DFT results

r2SCAN gives the tetragonal ReCsO4(001) surface (No. 141) (11.0 Å thick film) a surface energy of 0.15 J/m².